First-principles data

Crystal, Space group, System, Functional, Result
NaBSe₂, "I-42d, #122", -, PET-OMat-S (machine-learned potential), heat of formation -0.49 eV per atom
LuAu3As2, C2/m, at 2.5 GPa, DFT-PBEsol, cell volume per atom 19.1 Å3/atom
CuHS, "Aem2, #39", -, HSE06+D3(BJ), calculated energy band gap 1.51 eV
TiRuCo₂Si₅, "P3m1, #156", -, PET-OMat-S (machine-learned potential), cell volume per atom 14.2 Å3/atom
Mg₂SnZnO₄, "P2/m, #10", -, TM, cell volume per atom 11.3 Å3/atom
CdCuO2, I-42d, -, WC, density of states within about 0.2 eV of the Fermi energy 0.539 states/eV per atom; spin polarization P close to the Fermi level -44.33 %; maximum local spin moment 0.529 Bohr magnetons
NaCuNiSe₂, "Cm, #8", -, DFT (r2SCAN), heat of formation -0.54 eV per atom
PbHgSi₂P₄, "I-4, #82", -, DFT-PBEsol, calculated energy band gap 0.00 eV